When O3-type NaCrS$_{2}$ (for T = 300 K) is calculated with r²SCAN, the percentage ratio of third-order to harmonic forces under classical thermal sampling is 17, the % of heat-carrying phonon scattering from 4ph processes is 14 and the percentage of lattice thermal conductivity from wave-like tunnelling is 2.

When EuSbO$_{4}$ [No. 14] is calculated with r²SCAN, the Eu root mean square displacement (1D RMSD) at 0 K is 0.031 angstrom, the Sb root mean square displacement (1D RMSD) at 0 K is 0.028 angstrom and the O root mean square displacement (1D RMSD) at 0 K is 0.055 angstrom.